Computed values

compound & symmetry & case & theory & remark & result \\
\hline
SiC & F-43m & O on C's site at the Si core of the Lomer edge dislocation, Burgers vector 1/2⟨110⟩, line along ⟨110⟩, glide plane (001), core structure: 5/7 ring, one defect per 12.3 Å of line & r²SCAN & this method missed its lab check in Si; the crystal between the cell's cores is strongly sheared & defect–dislocation interaction energy at defect charge q = +2, with attraction counted as positive 1.48 eV; defect–dislocation interaction energy at defect charge q = +1, with attraction counted as positive 1.76 eV; defect–dislocation interaction energy at defect charge q = 0, with attraction counted as positive 2.02 eV \\
cubic GaAs & F$\bar{4}$3m, cubic & F_i at the 30° Ga-core Shockley partial, Burgers vector 1/6⟨112⟩, line along ⟨110⟩, glide plane (111), core structure: glide set, with its core atoms paired along the line, one defect per 16.0 Å of line & HSE06 on r2SCAN geometries & the same calculation in r2SCAN missed its lab check in Si; includes the potential of a charged line, which depends on the cell & binding energy to the dislocation (positive = attractive) for a mid-gap Fermi level, charge state +1 at the core and -1 in the bulk 1.75 eV \\
cubic Si & Fd$\bar{3}$m, cubic & Ge interstitial at the Lomer dislocation, Burgers vector 1/2⟨110⟩, line along ⟨110⟩, glide plane (001), core structure: 5/7 ring, one defect per 15.4 Å of line & r²SCAN & this method missed its lab check; the crystal between the cell's cores is strongly sheared & binding energy to the dislocation (positive = attractive) for a mid-gap Fermi level, charge state 0 at the core and +2 in the bulk 2.42 eV; defect–dislocation interaction energy at defect charge q = 0, with attraction counted as positive 2.48 eV; defect–dislocation interaction energy at defect charge q = -1, with attraction counted as positive 2.88 eV \\